Computed values

According to DFT-LDA, the (110) surface of Mg8La (I4/mmm) (20.3 Å film) (remark: doubtful: it includes the strain energy of another functional's geometry) has a surface energy of 0.81 J m-2.
According to PET-OMAD-S (machine-learned potential), the (110) surface of Y4HfN5 (I4/m) (16.0 Å film) has a surface energy of 1.75 J m-2.
At the DFT (r2SCAN) level, the (110) surface of MgSc4Zr (P4/mmm) (11.3 Å film) shows a surface energy of 1.22 J m-2.
At the r2SCAN+SOC level, the (110) surface of V2MoPd (P4/mmm) (8.7 Å film) shows a surface energy of 2.26 J m-2.
According to r2SCAN+rVV10, the (001) surface of FeAl5 (Pmma) (6.9 Å film) has a surface energy of 1.48 J m-2.
At the DFT (r2SCAN) level, the (100) surface of LaRhGa3 (I4mm) (8.6 Å film) shows a surface energy of 1.17 J m-2.
At the MACE-MPA-0 (machine-learned potential) level, the (110) surface of Mn2FeGa (Fm-3m) (4.1 Å film) shows a surface energy of 1.74 J m-2.
According to DFT (PBEsol), the (11-20) surface of V2SiN2S2 (P-6m2) (4.5 Å film) has a surface energy of 1.83 J m-2.
According to DFT (r2SCAN), the (11-20) surface of TaVB4 (P6/mmm) (7.6 Å film) has a surface energy of 2.79 J m-2.
According to DFT (r2SCAN), the (11-20) surface of RuNi2Cu2 (R-3m) (7.7 Å film) (remark: doubtful: it includes the strain energy of another functional's geometry) has a surface energy of 2.31 J m-2.
At the DFT (PBEsol) level, the (010) surface of MoCS (Cmc2_1) (5.0 Å film) shows a surface energy of 0.01 J m-2.
According to hybrid DFT (HSE06), the (010) surface of Y3RhNi (P2_1/m) (5.9 Å film) (remark: doubtful: it includes the strain energy of another functional's geometry) has a surface energy of 1.11 J m-2.
According to DFT (r2SCAN), the (100) surface of BaUTe4 (C2/m) (6.1 Å film) (remark: doubtful: it includes the strain energy of another functional's geometry) has a surface energy of 0.34 J m-2.
At the DFT (PBEsol) level, the (010) surface of Rb2In2As2O (C2/m) (4.3 Å film) shows a surface energy of 0.47 J m-2.
At the SevenNet-0 (machine-learned potential) level, the (110) surface of RuRh2NiAl4 (P4mm) (10.5 Å film) shows a surface energy of 1.77 J m-2.
At the DFT (PBEsol) level, the (100) surface of HfPd4Au4 (I4/mmm) (8.6 Å film) shows a surface energy of 1.71 J m-2.